DFT results

ZrIrSi (space group Pnma), structure optimized with r2SCAN, axes chosen so that c > a > b
functional: r2SCAN + Boltzmann transport with a constant mean free path
remark: this method missed its lab check; the mean Hall coefficient's sign depends on the scattering that is assumed; the bands' parts of the mean Hall coefficient nearly cancel, so unequal scattering could change even its sign
ordinary weak-field Hall coefficient at 295 K (negative if electron-like) (field along a): -0.892 ×10⁻¹⁰ m³/C
ordinary weak-field Hall coefficient at 295 K (negative if electron-like) (field along b): 1.71 ×10⁻¹⁰ m³/C
ordinary weak-field Hall coefficient at 295 K (negative if electron-like) (field along c): -0.669 ×10⁻¹⁰ m³/C
ordinary weak-field Hall coefficient at 295 K (negative if electron-like) (averaged over directions): 0.051 ×10⁻¹⁰ m³/C

Cu (111), bare, MoF6 adsorbed, 0.88 nm² supercell
functional: transition-state theory on rev-vdW-DF2//r2SCAN+rVV10
remark: this method missed its lab check on desorption
Arrhenius activation energy of molecular desorption (250 °C): 0.73 eV
log10 of the rate constant of molecular desorption in s⁻¹ (150 °C): 6.7
log10 of the rate constant of molecular desorption in s⁻¹ (250 °C): 8.4
log10 of the rate constant of molecular desorption in s⁻¹ (350 °C): 9.5
log10 of the rate constant of molecular desorption in s⁻¹ (450 °C): 10.3

bare monoclinic HfO2(001), surface Hf atom (bonded to 5 O, and to 2 Cl of the adsorbate; 0.7 Å below the adsorbate-free surface's top heavy atom) beside reacted TiCl4 (split into Cl3Ti (on Hf and O) and Cl (on Hf)), coverage 0.95 per nm²
functional: r2SCAN+rVV10
remark: the surface is metastable, as it has a lower form; other products may be lower
shortest bond length Hf-O: 1.95 Å
longest bond length Hf-O: 2.34 Å
shortest bond length Hf-Cl (to the adsorbate): 2.53 Å
longest bond length Hf-Cl (to the adsorbate): 2.80 Å

N dangling bond (backed by two Al and one Ga) with added H near the interface of SiO2 on the polar faces of Al0.25Ga0.75N, in the Al$_{0.25}$Ga$_{0.75}$N, 1.0 Å away from interface 2 with SiO$_{2}$, nitrogen face (000-1)
functional: HSE06
remark: one site in one model; shallow levels aren't counted; a lower structure may be missing
stable charge across the gap of Al0.25Ga0.75N: 0.00 e

initially unpassivated gold (100) surface with bromine adsorbed to an areal density of 11.9 atoms/nm², removal of one surface atom as AuBr3(g), 1.34 nm² surface cell
functional: rev-vdW-DF2//r2SCAN+rVV10
remark: not checked against measurements; a rebuilt layer, which a real surface needn't reach; an upper bound
removal energy (at the easiest site found, with any ligands taken from the surface): 2.00 eV

α-quartz SiO$_{2}$, Se dopant on an O site ($\mathrm{Se_{O}}$), charge -1, spin 1/2, about C1 symmetry, nucleus: O with 2 Si at 1.61 to 1.62 Å, 4.97 Å from the atom with the most spin
functional: HSE06
remark: this charge is never the stable one
principal ¹⁷O hyperfine value (smallest in size): -11.5 MHz
principal ¹⁷O hyperfine value (middle in size): -11.6 MHz
principal ¹⁷O hyperfine value (largest in size): -15.2 MHz
core-polarization part of the isotropic ¹⁷O hyperfine coupling: 0.66 MHz

gaseous CuH(vtms), name: hydrido(vinyltrimethylsilane)copper
functional: ωB97M-V//ωB97X-D3(BJ)
Cu 3d share of the orbital emptied by vertical ionization: 37 %
H 1s share of the orbital emptied by vertical ionization: 31 %
Cu 4s share of the orbital emptied by vertical ionization: 27 %
root-mean-square radius of the orbital emptied by vertical ionization: 1.4 Å

gas-phase reaction Al(Me-amd)I2 → Al(CH3)I2 + CH3NCNCH3, Me-amd: N,N'-dimethylacetamidinate
functional: transition-state theory on CCSD(T)//PBE0-D3(BJ) with Lindemann falloff
remark: the same calculation in ωB97M-V missed its lab check on main-group rates; the saddle lies below the separated products; a bond opens before this saddle, over an unknown barrier
log10 of an upper bound on the rate constant in s⁻¹ (300 °C, in 100 Pa of N2): -10.2

ZnInGaO$_{4}$ (space group R3m), Sb dopant on a Ga site ($\mathrm{Sb_{Ga}}$), ordered approximant, 1×10²⁶ neutral defects/m³
functional: r2SCAN + T-matrix and Boltzmann transport
remark: this method missed its lab check; the real, disordered material conducts heat much less well; rough, as an atom is too loosely held to be harmonic
mean phonon-defect scattering rate (0.5 THz): 0.50 ns⁻¹
mean phonon-defect scattering rate (1 THz): 280 ns⁻¹
mean phonon-defect scattering rate (1.5 THz): 17 ns⁻¹
mean phonon-defect scattering rate (2 THz): 47 ns⁻¹
mean phonon-defect scattering rate (3 THz): 57 ns⁻¹
mean phonon-defect scattering rate (4 THz): 54 ns⁻¹

reaction Al(iPr-amd)Cl2* → Al(iPr-amd)Cl* + Cl* on Al-terminated θ-CuAl2(001), iPr-amd: N,N'-diisopropylacetamidinate
functional: rev-vdW-DF2
Al-Cl distance in the transition state (breaking bond): 3.92 Å
magnitude of the transition state's imaginary frequency (rigid slab): 27 cm-1
net Bader charge on the adsorbate in the transition state: -1.99 e
zero-point correction to the forward barrier: -0.02 eV

transition state in the aqueous oxidation of the Si-H bond of SiH2(SiH3)-H (a cluster model of silicon) by H2O2, 3 further explicit waters, etchant at 1 mol/L, one-step oxidation; at this point: Si-O forms, H-O forms, Si-H breaks and O-O breaks
functional: ωB97M-V/SMD//B3LYP-D4
Si-H Wiberg bond order (bond to the leaving group): 0.69
intrinsic atomic orbital charge on the central Si: 0.59 e
intrinsic atomic orbital charge on the leaving H: -0.12 e
Si-O Wiberg bond order (forming bond): 0.40

amorphous oxide of In and Zn in the atomic ratio 1:5, O atom (bonded to 1 In and 3 Zn; 2.25 Å from the defect) at interstitial H (charge +1; as a hydroxyl; nearest metals Zn at 2.4 Å, Zn at 2.4 Å, Zn at 2.6 Å, Zn at 2.7 Å and Zn at 2.7 Å)
functional: r2SCAN
remark: not checked against measurements; a learned potential made the glass; without the cell's charged background, about 0.2 eV higher per unit of positive charge; with the core hole its sign may differ
initial-state O 1s binding-energy shift (relative to its element's mean in the defect-free film): 0.12 eV
initial-state O 1s binding-energy shift (relative to the same atom without the defect): 0.23 eV

the Mo vacancy on Si-terminated A15 Mo3Si(110), ideal cut, lowest-energy termination
functional: RPBE
remark: not checked against measurements; uses lower magnetic states in which it wasn't relaxed
effective formation energy (against the bulk, stoichiometric crystal at 300 °C): 1.57 eV

amorphous Si3N4 with 4.3 NH2 and 4.3 NH per nm², reaction N-H* + SiHCl3 → N-SiHCl2* + HCl, 1.16 nm² cell
functional: ωB97M-V//r2SCAN+rVV10
remark: r2SCAN+rVV10 missed its lab check on barriers; its edge-sharing tetrahedra may be unusually reactive; one patch of a glass that a learned potential made; the slab has a lower form
transition-state energy (relative to the separated reactants): -0.33 eV

amorphous MoO$_{3}$ surface bearing 4.1 OH groups per square nanometer, a model of the native oxide on Mo metal, reaction O-H* + RuO4 → O-RuO3(OH)*, lateral cell area 1.46 nm², under 10 Pa of gas
functional: transition-state theory on rev-vdW-DF2//r2SCAN+rVV10
remark: this method missed its lab check on sticking probabilities; an upper limit; from a constrained structure, not a true saddle; one patch of a glass that a learned potential made; with estimated vibrations
log10 of the rate constant of the reaction from the adsorbed state in s⁻¹ (250 °C): 5.0

the reaction Ir(MeCp)(chd)* + O* → Ir(cyclo[CH2CHCHCHCHCH])(MeCp)* + OH* on Ir(111) precovered with 7.4 O per nm², 1.61 nm² cell, chd: 1,3-cyclohexadiene
functional: optB88-vdW//rev-vdW-DF2
remark: the same calculation in rev-vdW-DF2 missed its lab check on clean surfaces' barriers; the barrier may be too high, as the path starts above the reactants' lowest state; the clean surface's cell may differ in width
energy of the transition state less that on the clean surface, both relative to the gas: 0.24 eV